{"formula": "(110) Ag2 Cu3 F8 surface", "sg": "#12", "case": "15.3-Å-thick slab", "xc": "PBEsol+U", "remark": "doubtful: the cells may differ in a second way, such as a distortion that only some of them made, so their differences needn't come from the stated change", "calculated E_gap [eV]": 1.01}
{"formula": "(100) Al1 Ti3 surface", "sg": "#139", "case": "7.9-Å-thick slab", "xc": "r2SCAN", "calculated E_gap [eV]": 0.00, "experiment": "bulk Al1 Ti3 (P63/mmc): band gap 0 eV (metallic, no gap)"}
{"formula": "Ba1 Cl4 Sr1", "sg": "#166", "xc": "HSE06", "calculated E_gap [eV]": 6.64}
{"formula": "In4 Ir1 Rh2", "case": "slab model of the (10-11) surface, around 8 Å in thickness, indices relative to the ordered structure's axes, outermost In exchanged for Pb", "xc": "HSE06", "calculated E_gap [eV]": 0.00}
{"formula": "V4WRu", "sg": "P4/mmm", "case": "(110) surface, 8.4 Å film", "xc": "PBEsol", "calculated E_gap [eV]": 0.00}
{"formula": "Fe1 Ga1 Ir1 Mn1", "sg": "#216", "xc": "HSE06", "calculated E_gap [eV]": 0.00}
{"formula": "GaBiO4", "sg": "Cmmm", "case": "(010) surface, 10.1 Å film", "xc": "HSE06", "calculated E_gap [eV]": 1.39}
{"formula": "(001) Ba1 C1 I1 N1 O1 surface", "sg": "#62", "case": "17.7-Å-thick slab", "xc": "HSE12s", "calculated E_gap [eV]": 4.98}
{"formula": "(100) Ge3 Rh1 Sr1 surface", "sg": "#107", "case": "4.4-Å-thick slab", "xc": "HISS", "calculated E_gap [eV]": 0.00}
{"formula": "Al2 Hf1 Ti2", "case": "slab model of the (100) surface, around 7 Å in thickness, indices relative to the ordered structure's axes, outermost Al exchanged for In", "xc": "r2SCAN", "calculated E_gap [eV]": 0.00}
{"formula": "(010) Ce2 Ni2 Sn1 surface", "sg": "#71", "case": "11.5-Å-thick slab", "xc": "PBEsol+SOC", "calculated E_gap [eV]": 0.00}
{"formula": "TiTaMoIr", "sg": "F-43m", "case": "(110) surface, 8.9 Å film", "xc": "HSE06", "calculated E_gap [eV]": 0.00}
{"formula": "Ag1 K2 Li3 O8 V2", "sg": "#81", "xc": "TASK", "calculated E_gap [eV]": 3.41}
{"formula": "(010) Al1 Au6 Y1 surface", "sg": "#12", "case": "4.3-Å-thick slab", "xc": "HSE06", "calculated E_gap [eV]": 0.00}
{"formula": "(001) Ba2 O4 V1 surface", "sg": "#139", "case": "6.6-Å-thick slab", "xc": "sX-LDA", "calculated E_gap [eV]": 3.08}
{"formula": "Cl3 Li2 Tl1", "case": "slab model of the (010) surface, around 8 Å in thickness, indices relative to the ordered structure's axes, outermost Tl exchanged for Cs", "xc": "HISS+SOC", "calculated E_gap [eV]": 5.35}